When the gas-phase dissociative electron attachment e⁻ + SnCl2(SMe2) → SnCl2⁻ + Me2S is calculated with B2GP-PLYP-D3(BJ)//ωB97X-D3(BJ) (remark: not checked against measurements), the thermochemical threshold energy at 0 K is -0.64 eV.